Relaxed structures from a DFT study of CH2C(CH2)NH adsorbed on Al-terminated NiAl(100)

They can include metastable forms and reference structures, such as a clean host or a free molecule. Learned potentials proposed many of the starting structures, and made any amorphous part.

A slab (Al48C3H5NNi36), relaxed in rev-vdW-DF2 with the first 48 atoms held:
93
Lattice="10.3862 0 0 -3.9947 9.5872 0 0 0 25" pbc="T T F"
Al 1.997 0.4 6
Al 5.992 1.198 6
Al -0.399 1.997 6
Al 3.595 2.796 6
Al 7.59 3.595 6
Al 1.198 4.394 6
Al 5.193 5.193 6
Al -1.198 5.992 6
Al 2.796 6.791 6
Al 6.791 7.59 6
Al 0.399 8.389 6
Al 4.394 9.188 6
Ni 0 0 7.44
Ni 3.995 0.799 7.44
Ni 7.989 1.598 7.44
Ni 1.598 2.397 7.44
Ni 5.593 3.196 7.44
Ni -0.799 3.995 7.44
Ni 3.196 4.794 7.44
Ni 7.19 5.593 7.44
Ni 0.799 6.392 7.44
Ni 4.794 7.19 7.44
Ni -1.598 7.989 7.44
Ni 2.397 8.788 7.44
Al 1.997 0.4 8.881
Al 5.992 1.198 8.881
Al -0.399 1.997 8.881
Al 3.595 2.796 8.881
Al 7.59 3.595 8.881
Al 1.198 4.394 8.881
Al 5.193 5.193 8.881
Al -1.198 5.992 8.881
Al 2.796 6.791 8.881
Al 6.791 7.59 8.881
Al 0.399 8.389 8.881
Al 4.394 9.188 8.881
Ni 0 0 10.321
Ni 3.995 0.799 10.321
Ni 7.989 1.598 10.321
Ni 1.598 2.397 10.321
Ni 5.593 3.196 10.321
Ni -0.799 3.995 10.321
Ni 3.196 4.794 10.321
Ni 7.19 5.593 10.321
Ni 0.799 6.392 10.321
Ni 4.794 7.19 10.321
Ni -1.598 7.989 10.321
Ni 2.397 8.788 10.321
Al 2.003 0.427 11.77
Al 6.014 1.165 11.761
Al -0.389 1.995 11.794
Al 3.594 2.799 11.751
Al 7.629 3.588 11.761
Al 1.181 4.391 11.768
Al 5.19 5.193 11.751
Al -1.224 5.984 11.754
Al 2.792 6.809 11.768
Al 6.768 7.574 11.77
Al 0.397 8.415 11.754
Al 4.401 9.178 11.794
Ni 5.656 3.153 13.124
Ni 0.75 6.424 13.139
Ni 3.181 4.803 13.183
Ni -1.626 8.008 13.162
Ni -3.95 9.557 13.233
Ni 4.023 0.862 13.273
Ni 7.993 1.595 13.33
Ni 1.625 2.449 13.313
Ni -0.777 4.01 13.301
Ni 7.143 5.542 13.273
Ni 4.756 7.145 13.313
Ni 2.391 8.762 13.3
Al 2.035 0.401 14.619
Al 5.998 1.161 14.646
Al -0.36 1.969 14.619
Al 3.645 2.869 14.594
Al 7.626 3.604 14.646
Al 1.196 4.479 14.647
Al 5.145 5.119 14.594
Al -1.208 6.046 14.578
Al 2.717 6.761 14.647
Al 6.804 7.555 14.619
Al 0.346 8.377 14.577
Al 4.435 9.162 14.619
N 4.693 3.795 16.092
C 5.814 3.048 16.624
C 5.682 1.638 16.733
C 7.064 3.712 16.732
H 4.669 1.255 16.895
H 4.114 4.181 16.853
H 7.028 4.795 16.894
H 6.456 1.123 17.309
H 7.838 3.196 17.308

A slab (Al48C3H5NNi36), relaxed in rev-vdW-DF2 with the first 48 atoms held:
93
Lattice="10.3862 0 0 -3.9947 9.5872 0 0 0 25" pbc="T T F"
Al 1.997 0.4 6
Al 5.992 1.198 6
Al -0.399 1.997 6
Al 3.595 2.796 6
Al 7.59 3.595 6
Al 1.198 4.394 6
Al 5.193 5.193 6
Al -1.198 5.992 6
Al 2.796 6.791 6
Al 6.791 7.59 6
Al 0.399 8.389 6
Al 4.394 9.188 6
Ni 0 0 7.44
Ni 3.995 0.799 7.44
Ni 7.989 1.598 7.44
Ni 1.598 2.397 7.44
Ni 5.593 3.196 7.44
Ni -0.799 3.995 7.44
Ni 3.196 4.794 7.44
Ni 7.19 5.593 7.44
Ni 0.799 6.392 7.44
Ni 4.794 7.19 7.44
Ni -1.598 7.989 7.44
Ni 2.397 8.788 7.44
Al 1.997 0.4 8.881
Al 5.992 1.198 8.881
Al -0.399 1.997 8.881
Al 3.595 2.796 8.881
Al 7.59 3.595 8.881
Al 1.198 4.394 8.881
Al 5.193 5.193 8.881
Al -1.198 5.992 8.881
Al 2.796 6.791 8.881
Al 6.791 7.59 8.881
Al 0.399 8.389 8.881
Al 4.394 9.188 8.881
Ni 0 0 10.321
Ni 3.995 0.799 10.321
Ni 7.989 1.598 10.321
Ni 1.598 2.397 10.321
Ni 5.593 3.196 10.321
Ni -0.799 3.995 10.321
Ni 3.196 4.794 10.321
Ni 7.19 5.593 10.321
Ni 0.799 6.392 10.321
Ni 4.794 7.19 10.321
Ni -1.598 7.989 10.321
Ni 2.397 8.788 10.321
Al 5.183 5.188 11.734
Al 6.795 7.577 11.743
Al 2.018 0.426 11.773
Al 6 1.192 11.777
Al -0.387 2.008 11.806
Al 3.584 2.796 11.784
Al 7.6 3.587 11.774
Al 1.174 4.369 11.793
Al -1.199 5.968 11.757
Al 2.787 6.779 11.766
Al 0.402 8.409 11.756
Al 4.395 9.231 11.763
Ni 4.787 7.25 13.135
Ni 5.604 3.183 13.214
Ni 7.206 5.558 13.241
Ni 0.776 6.399 13.171
Ni -1.612 7.975 13.154
Ni -3.93 9.555 13.202
Ni 4.024 0.858 13.312
Ni 7.968 1.663 13.338
Ni 3.154 4.751 13.288
Ni 2.408 8.765 13.265
Ni 1.637 2.405 13.385
Ni -0.87 3.986 13.355
Al 5.168 5.283 14.447
Al 2.032 0.344 14.62
Al 6.019 1.115 14.65
Al -0.387 1.945 14.632
Al 1.145 4.446 14.636
Al -1.198 6.041 14.613
Al 2.792 6.79 14.621
Al 6.795 7.565 14.601
Al 0.364 8.355 14.559
Al 4.453 9.177 14.578
Al 3.645 2.832 14.748
Al 7.515 3.635 14.777
N 4.447 3.276 16.491
C 5.857 1.357 16.705
H 4.354 4.273 16.721
C 5.682 2.785 16.776
C 6.856 3.637 16.831
H 4.982 0.779 17.021
H 6.79 0.995 17.15
H 6.654 4.692 17.062
H 7.681 3.239 17.435
